Relaxed structures from a DFT study of interstitial Ni at the P core of the 30° Shockley partial in InP (F-43m)

They can include metastable forms and reference structures, such as a clean host or a free molecule. Learned potentials proposed many of the starting structures, and made any amorphous part.

The defect in the dipole's cell (In288NiP288), relaxed in r2SCAN:
577
Lattice="22.3452 -20.4671 0.9988 21.172 20.4671 -0.9253 0 0 16.707" pbc="T T T"
P 13.008 9.795 -0.406
In 27.553 7.216 -0.253
P 27.514 9.774 -0.253
In 15.437 10.634 -0.274
In 29.909 10.643 -0.336
P 17.899 6.392 -0.228
P 25.146 6.372 -0.194
In 20.318 7.229 -0.191
P 20.287 9.785 -0.205
In 22.7 10.631 -0.2
P 15.468 13.195 -0.247
P 22.703 13.189 -0.158
In 17.892 14.044 -0.168
In 25.109 14.043 -0.192
In 25.223 3.817 -0.135
P 17.966 16.6 -0.073
P 25.163 16.6 -0.108
In 15.82 0.444 0.031
In 22.947 0.414 0.022
In 20.388 17.469 -0.05
P 13.457 -0.432 0.114
In 28.001 -2.979 0.235
In 13.542 -2.991 0.291
P 30.532 -7.227 0.391
P 32.978 -3.74 0.369
In 11.137 -6.525 0.484
In 32.951 -6.32 0.484
P 11.177 -3.962 0.502
Ni 10.483 -1.894 0.532
P 8.715 -7.276 0.628
In 6.393 -2.989 0.749
In 35.418 -2.927 0.852
P 6.467 -0.432 0.899
In 4.109 0.452 0.997
P 42.962 -0.441 1.107
In 40.569 0.425 1.173
P 35.622 -0.395 1.284
P 4.417 2.996 1.251
In 6.862 3.84 1.312
P 6.925 6.397 1.423
In 35.93 3.884 1.521
P 35.974 6.436 1.56
In 9.364 7.208 1.613
P 11.893 2.941 1.718
P 33.525 3.127 1.692
In 31.15 7.286 1.705
P 31.132 9.835 1.734
In 11.797 10.676 1.664
In 14.306 3.835 1.839
P 14.248 6.391 1.763
P 28.766 6.386 1.829
P 16.656 9.79 1.825
In 26.305 10.612 1.844
In 28.831 3.824 1.89
P 21.525 6.374 1.904
In 16.673 7.233 1.85
In 23.936 7.217 1.894
P 23.898 9.772 1.887
In 19.076 10.635 1.882
P 19.093 13.193 1.923
P 26.286 13.165 1.886
In 21.507 14.046 1.939
P 31.267 -0.454 1.979
P 19.187 2.977 1.95
P 26.431 2.969 1.957
In 21.6 3.82 1.967
P 21.572 16.604 2.033
In 23.984 17.471 2.001
P 24.181 -0.442 2.107
In 19.347 0.428 2.124
In 26.581 0.415 2.071
P 9.969 -0.631 2.187
P 16.946 -0.422 2.17
In 12.249 0.441 2.191
P 19.533 -17.483 2.302
In 21.94 -16.62 2.255
P 22.01 -14.061 2.339
In 24.425 -13.21 2.344
In 21.999 -6.392 2.339
P 21.934 -3.837 2.26
In 17.106 -2.973 2.294
In 24.347 -2.992 2.269
In 33.511 0.66 2.334
In 17.204 -13.193 2.4
P 24.449 -10.651 2.373
P 17.206 -10.638 2.427
In 19.614 -9.794 2.377
In 26.869 -9.805 2.418
P 19.587 -7.238 2.356
P 26.86 -7.247 2.385
In 14.753 -6.392 2.442
P 14.707 -3.835 2.396
P 29.236 -3.838 2.356
In 31.655 -2.951 2.394
In 29.282 -6.395 2.46
P 31.73 -10.683 2.56
In 12.372 -9.806 2.557
P 12.349 -7.245 2.592
P 34.165 -7.216 2.6
In 7.511 -6.468 2.742
In 36.599 -6.397 2.829
P 7.491 -3.925 2.831
In 9.874 -3.136 2.76
P 36.66 -3.839 2.922
In 7.773 0.452 2.932
In 39.106 -3.008 3.021
P 2.987 -0.436 3.101
P 39.373 -0.46 3.242
In 0.595 0.434 3.161
In 36.982 0.372 3.353
P 8.112 2.959 3.405
P 37.102 2.956 3.572
In 10.581 3.729 3.744
P 10.583 6.314 3.728
In 34.776 7.27 3.661
In 32.383 3.985 3.807
P 32.348 6.514 3.797
In 13 7.216 3.833
P 13.006 9.789 3.772
In 29.924 10.641 3.84
In 27.558 7.229 3.92
P 27.522 9.785 3.923
In 15.432 10.638 3.903
P 15.456 13.201 3.931
P 15.534 2.972 3.965
P 30.039 2.966 3.964
In 17.959 3.821 4.024
In 25.221 3.819 4.038
P 17.891 6.377 3.951
P 25.153 6.376 3.98
In 20.31 7.222 3.987
P 20.285 9.779 3.972
In 22.698 10.629 3.979
P 22.706 13.188 4.02
In 17.881 14.043 4.013
In 25.113 14.043 3.991
In 30.127 0.386 4.107
P 22.819 2.969 4.062
P 17.946 16.6 4.116
P 25.156 16.605 4.082
In 20.366 17.467 4.129
P 27.737 -0.452 4.196
P 20.586 -0.437 4.199
In 15.707 0.429 4.247
In 22.981 0.418 4.185
P 23.135 -17.475 4.341
In 25.555 -16.613 4.344
In 20.725 -2.988 4.342
In 18.32 -16.63 4.399
P 25.632 -14.055 4.437
In 20.8 -13.21 4.432
P 23.212 -7.244 4.434
In 18.381 -6.394 4.445
P 18.323 -3.84 4.373
P 25.569 -3.847 4.376
In 27.988 -2.994 4.418
P 13.286 -0.429 4.386
P 18.393 -14.066 4.474
In 28.056 -13.205 4.503
P 20.817 -10.65 4.462
P 28.093 -10.643 4.519
In 16.003 -9.799 4.524
In 23.231 -9.801 4.458
P 15.975 -7.246 4.51
In 25.631 -6.402 4.462
P 32.992 -3.729 4.543
In 13.512 -2.974 4.48
P 13.601 -10.65 4.612
In 30.521 -9.794 4.628
P 30.535 -7.222 4.568
In 11.133 -6.429 4.703
In 32.954 -6.311 4.659
P 8.734 -7.274 4.811
P 11.133 -3.858 4.793
In 6.385 -3.003 4.952
In 35.457 -2.97 5.022
P 6.666 -0.444 5.07
In 33.597 0.652 5.132
In 4.247 0.437 5.17
P 42.888 -0.441 5.293
In 40.496 0.428 5.374
P 4.434 2.99 5.426
P 35.842 -0.472 5.486
In 6.871 3.835 5.485
P 6.928 6.393 5.595
In 35.956 3.891 5.676
P 35.982 6.44 5.735
In 9.364 7.211 5.786
In 11.795 10.677 5.839
P 11.839 2.883 5.918
P 33.568 3.103 5.863
P 14.23 6.358 5.942
In 31.142 7.287 5.906
P 31.132 9.83 5.919
In 14.274 3.792 6.025
In 28.818 3.826 6.031
P 28.759 6.385 6.003
In 16.657 7.215 6.025
P 16.648 9.776 5.998
In 26.311 10.616 6.021
P 19.198 2.976 6.124
P 26.422 2.968 6.13
In 21.609 3.822 6.143
P 21.53 6.376 6.079
In 23.941 7.219 6.068
P 23.903 9.774 6.062
In 19.069 10.624 6.057
P 19.09 13.183 6.096
P 26.297 13.171 6.066
In 21.502 14.041 6.114
P 31.473 -0.382 6.182
P 21.558 16.6 6.205
In 23.962 17.477 6.178
P 17.002 -0.44 6.289
P 24.156 -0.447 6.297
In 19.389 0.427 6.27
In 26.545 0.414 6.27
In 21.924 -16.615 6.433
P 21.932 -3.84 6.444
In 24.344 -2.996 6.45
P 19.514 -17.48 6.479
P 22.002 -14.057 6.516
In 24.417 -13.2 6.522
P 24.448 -10.642 6.55
P 19.586 -7.239 6.537
In 21.998 -6.395 6.518
P 14.732 -3.866 6.537
P 29.262 -3.815 6.529
In 17.122 -2.991 6.457
In 12.113 0.397 6.55
In 17.211 -13.192 6.574
P 17.207 -10.637 6.607
In 19.615 -9.794 6.555
In 26.87 -9.795 6.598
P 26.868 -7.235 6.562
In 14.772 -6.42 6.606
In 29.292 -6.377 6.635
In 31.684 -2.906 6.57
P 31.729 -10.682 6.736
In 12.386 -9.858 6.713
P 12.386 -7.315 6.722
P 34.161 -7.216 6.777
In 7.526 -6.458 6.917
In 9.925 -3.113 6.949
In 36.595 -6.401 7.019
P 7.525 -3.911 7.017
P 36.646 -3.844 7.129
In 39.083 -2.992 7.208
P 2.979 -0.429 7.218
In 0.591 0.44 7.294
In 7.673 0.448 7.263
P 39.31 -0.44 7.462
In 36.919 0.454 7.607
P 8.088 2.968 7.59
P 9.933 -0.631 7.745
P 37.1 3.01 7.764
In 34.771 7.256 7.843
In 10.562 3.745 7.936
P 10.575 6.324 7.904
P 13.005 9.79 7.947
In 32.368 3.894 7.956
P 32.357 6.448 7.964
In 12.997 7.217 8.008
In 29.911 10.634 8.018
P 15.56 2.975 8.135
P 30.001 2.996 8.13
P 17.897 6.387 8.124
In 27.553 7.214 8.1
P 20.285 9.781 8.148
P 27.516 9.771 8.101
In 15.433 10.631 8.079
P 15.463 13.191 8.107
In 30.181 0.449 8.212
P 22.819 2.967 8.242
In 17.974 3.835 8.194
In 25.225 3.817 8.218
P 25.146 6.372 8.159
In 20.316 7.226 8.162
In 22.698 10.627 8.154
P 22.697 13.183 8.196
In 17.886 14.041 8.185
In 25.102 14.034 8.162
P 27.787 -0.436 8.344
P 17.953 16.598 8.281
P 25.126 16.589 8.25
In 20.371 17.47 8.306
P 20.56 -0.434 8.39
In 15.87 0.442 8.379
In 22.959 0.415 8.376
P 23.133 -17.472 8.511
In 25.554 -16.609 8.511
In 20.719 -2.986 8.522
P 13.534 -0.487 8.473
In 18.33 -16.618 8.585
P 25.63 -14.052 8.607
In 20.801 -13.204 8.613
P 20.82 -10.646 8.642
In 23.233 -9.797 8.637
P 23.217 -7.24 8.612
In 18.377 -6.395 8.628
In 25.636 -6.394 8.638
P 18.316 -3.84 8.557
P 25.58 -3.838 8.552
In 13.561 -3.039 8.641
In 28 -2.981 8.588
P 18.394 -14.057 8.656
In 28.058 -13.214 8.678
P 28.092 -10.65 8.695
In 15.995 -9.805 8.705
P 15.971 -7.249 8.697
P 30.53 -7.224 8.745
P 32.978 -3.739 8.723
P 13.592 -10.66 8.801
In 30.518 -9.797 8.804
In 11.181 -6.585 8.839
In 32.95 -6.318 8.837
P 11.243 -4.069 8.855
P 8.74 -7.29 8.982
In 6.343 -3.007 9.11
In 35.418 -2.926 9.205
P 6.389 -0.445 9.255
In 4.056 0.472 9.363
P 42.945 -0.44 9.464
In 40.556 0.427 9.528
P 35.623 -0.394 9.638
P 4.408 3.007 9.608
In 6.862 3.833 9.673
P 6.923 6.391 9.78
In 35.93 3.882 9.879
P 35.974 6.433 9.923
P 9.98 -0.64 9.993
P 33.524 3.125 10.047
In 9.36 7.212 9.966
In 11.796 10.676 10.016
P 11.898 2.925 10.062
P 14.247 6.384 10.114
In 31.149 7.275 10.058
P 31.135 9.821 10.086
In 14.31 3.828 10.191
In 28.83 3.82 10.243
P 28.764 6.38 10.183
In 16.672 7.229 10.203
In 23.94 7.222 10.247
P 16.654 9.787 10.177
P 23.905 9.778 10.239
In 19.074 10.632 10.235
In 26.313 10.623 10.195
P 26.306 13.18 10.234
P 31.267 -0.454 10.334
P 19.193 2.977 10.302
P 26.431 2.967 10.311
In 21.605 3.823 10.319
P 21.529 6.378 10.256
P 19.088 13.19 10.276
In 21.501 14.043 10.292
In 26.582 0.413 10.426
P 21.553 16.601 10.386
In 23.959 17.471 10.356
P 16.979 -0.431 10.516
P 24.183 -0.442 10.465
In 12.257 0.413 10.464
In 19.372 0.429 10.477
In 21.932 -16.615 10.611
P 21.936 -3.838 10.619
In 17.123 -2.984 10.645
In 24.349 -2.993 10.625
P 19.526 -17.481 10.657
P 22.005 -14.058 10.694
In 24.42 -13.206 10.7
P 24.446 -10.648 10.728
In 19.614 -9.795 10.734
P 19.588 -7.239 10.716
P 26.858 -7.244 10.739
In 22 -6.393 10.695
P 14.734 -3.861 10.745
P 29.235 -3.838 10.71
In 31.655 -2.951 10.748
In 33.512 0.659 10.69
In 17.203 -13.194 10.757
P 17.205 -10.639 10.787
In 26.866 -9.802 10.774
In 14.769 -6.417 10.796
In 29.28 -6.394 10.814
In 9.963 -3.113 10.814
P 31.728 -10.68 10.913
In 12.387 -9.855 10.913
P 12.383 -7.312 10.941
P 34.163 -7.216 10.953
In 7.533 -6.437 11.076
P 7.56 -3.885 11.146
In 36.598 -6.397 11.183
In 7.819 0.424 11.186
P 36.657 -3.839 11.277
In 39.103 -3.008 11.379
P 2.954 -0.438 11.459
In 0.571 0.439 11.52
P 39.37 -0.46 11.601
In 36.98 0.372 11.711
P 8.144 2.928 11.741
P 37.101 2.956 11.932
In 34.777 7.27 12.028
In 10.603 3.74 12.09
P 10.587 6.321 12.074
P 13.008 9.793 12.124
In 32.383 3.985 12.163
P 32.348 6.514 12.153
In 13.005 7.221 12.183
In 29.924 10.641 12.185
P 15.543 2.978 12.315
P 30.039 2.966 12.319
P 17.895 6.38 12.303
P 25.153 6.376 12.333
In 20.313 7.224 12.339
In 27.558 7.229 12.272
P 20.288 9.782 12.324
P 27.522 9.784 12.275
In 15.434 10.641 12.255
In 22.701 10.632 12.33
P 15.457 13.203 12.284
In 25.117 14.047 12.332
P 22.819 2.97 12.417
In 17.966 3.825 12.375
In 25.221 3.819 12.391
P 22.71 13.191 12.369
In 17.881 14.044 12.367
P 25.166 16.609 12.413
In 22.98 0.418 12.543
In 30.127 0.386 12.462
P 17.946 16.601 12.472
In 20.366 17.466 12.489
P 27.737 -0.452 12.552
P 13.3 -0.442 12.645
P 20.585 -0.436 12.563
In 15.716 0.434 12.562
P 23.129 -17.471 12.695
In 25.55 -16.608 12.701
P 18.323 -3.838 12.736
P 25.569 -3.845 12.733
In 20.726 -2.987 12.7
In 18.318 -16.629 12.756
P 18.391 -14.065 12.832
P 25.63 -14.051 12.791
In 20.799 -13.209 12.789
P 20.816 -10.649 12.82
In 23.23 -9.8 12.814
P 23.212 -7.243 12.791
In 18.381 -6.392 12.806
In 25.631 -6.4 12.817
In 13.517 -2.988 12.809
In 27.988 -2.994 12.774
In 28.055 -13.206 12.858
P 28.093 -10.644 12.872
In 16.003 -9.798 12.886
P 15.976 -7.245 12.88
P 30.535 -7.221 12.921
P 32.991 -3.729 12.897
P 13.602 -10.652 12.99
In 30.521 -9.794 12.983
In 11.135 -6.437 12.993
In 32.954 -6.312 13.013
P 11.126 -3.866 12.954
P 8.735 -7.274 13.149
In 6.395 -2.985 13.255
In 35.456 -2.97 13.378
P 6.694 -0.429 13.362
In 4.267 0.434 13.489
In 33.597 0.653 13.488
P 42.886 -0.442 13.658
In 40.495 0.428 13.734
P 35.841 -0.473 13.843
P 4.445 2.987 13.771
In 6.887 3.819 13.822
P 6.936 6.382 13.94
In 35.955 3.893 14.036
P 35.982 6.443 14.1
In 9.369 7.208 14.138
P 33.568 3.104 14.22
In 11.797 10.677 14.192
P 11.87 2.927 14.251
P 14.242 6.38 14.294
In 31.143 7.297 14.259
P 31.129 9.843 14.271
In 14.295 3.82 14.376
In 28.819 3.83 14.385
P 21.528 6.375 14.433
P 28.761 6.39 14.356
In 16.668 7.228 14.378
In 23.939 7.215 14.422
P 16.654 9.787 14.351
P 23.898 9.77 14.415
In 19.076 10.631 14.41
In 26.305 10.608 14.372
P 19.097 13.189 14.448
P 26.282 13.16 14.413
P 31.473 -0.382 14.537
P 19.195 2.978 14.479
P 26.422 2.97 14.485
In 21.606 3.82 14.497
In 21.511 14.046 14.465
In 23.989 17.478 14.525
P 16.968 -0.427 14.641
In 19.364 0.428 14.625
In 26.544 0.415 14.626
P 21.579 16.604 14.556
P 24.154 -0.445 14.655
P 19.515 -17.48 14.834
In 21.924 -16.616 14.79
P 21.93 -3.838 14.802
In 17.108 -2.978 14.809
In 24.343 -2.994 14.806
In 12.138 0.423 14.761
P 22.004 -14.057 14.871
In 17.21 -13.189 14.933
In 24.418 -13.2 14.879
P 24.45 -10.642 14.904
In 19.615 -9.792 14.913
P 19.585 -7.236 14.898
P 26.869 -7.235 14.916
In 21.997 -6.393 14.875
P 14.71 -3.841 14.894
P 29.263 -3.815 14.884
In 31.684 -2.906 14.924
P 17.207 -10.634 14.969
In 26.872 -9.795 14.952
In 14.759 -6.397 14.964
In 29.294 -6.378 14.99
In 9.849 -3.153 15.013
P 31.731 -10.684 15.088
In 12.374 -9.814 15.072
P 12.355 -7.256 15.072
P 34.162 -7.216 15.13
In 7.507 -6.48 15.25
P 7.487 -3.939 15.329
In 36.596 -6.401 15.373
P 36.647 -3.844 15.484
In 39.086 -2.993 15.565
P 9.965 -0.654 15.564
P 3.014 -0.428 15.558
In 0.617 0.436 15.646
In 7.711 0.465 15.581
P 39.312 -0.442 15.821
P 8.1 2.981 15.94
In 36.921 0.452 15.963
P 37.103 3.007 16.119
In 34.764 7.279 16.198
In 10.578 3.741 16.281
In 32.368 3.902 16.31
P 10.582 6.324 16.256
P 32.356 6.457 16.318
In 13.001 7.223 16.361
P 15.559 2.985 16.491
P 30.002 3.001 16.484
In 17.972 3.839 16.549
In 30.181 0.453 16.565
P 22.816 2.967 16.597
P 20.543 -0.432 16.744
P 27.788 -0.435 16.697
P 23.143 -17.474 16.861
In 18.333 -16.619 16.94
In 25.566 -16.616 16.862
P 18.299 -3.83 16.911
P 25.581 -3.838 16.906
In 20.707 -2.983 16.876
P 18.397 -14.059 17.01
P 25.636 -14.058 16.958
In 20.804 -13.205 16.968
In 28.064 -13.219 17.023
P 28.095 -10.654 17.045
P 20.823 -10.647 16.995
In 23.236 -9.797 16.991
P 23.219 -7.24 16.966
In 18.367 -6.387 16.981
In 25.638 -6.394 16.992
In 15.99 -9.792 17.06
P 15.957 -7.233 17.053
P 13.58 -10.629 17.157
In 30.521 -9.8 17.157
